## SrSiAs₂, slab model of the (110) surface, about 10 Å thick (on the ordered crystal's own axes)
HLE16 results
calculated minimum direct energy gap: 1.545 eV

## perovskite KNiF3 [Pm-3m], neutral K vacancy, 40-atom cell, from the pure elements
TPSS results
remark: doubtful: it includes the strain energy of another functional's geometry
defect formation enthalpy ΔHf: 4.47 eV

## Zn₃Cd₂MgS₆ [No. 157]
DFT-PBEsol results
volume: 21.5 Å³/atom

## Hf₂SrBa₂O₇ [No. 139], neutral Hf vacancy, 24-atom cell, from the pure elements
DFT-HSE06 results
remark: doubtful: it includes the strain energy of another functional's geometry
defect formation enthalpy ΔHf: 18.09 eV

## AlGaYLa [No. 216]
DFT (LDA) results
electronic DOS in a window of about ±0.4 eV centered on the Fermi energy: 0.517 states/eV per atom

## SnTiPbBaO₆ [No. 47]
DFT-r2SCAN results
electron band mass: 0.39 m₀

## Ag₂BeSiS₄ [No. 82], B incorporated on the Si sublattice, 1 in 5
DFT-r2SCAN results
lattice parameter a: 5.596 Å
unit-cell parameter c: 9.552 Å
average nearest-neighbor distance at the 4-coordinate dopant site: 1.945 Å
change in cell volume per atom: -2.164 %

## (010) BaSi₂ surface [No. 12], 8.3 Å film
PET-MAD-S 1.6 (machine-learned potential) results
specific surface energy: 0.61 J m⁻²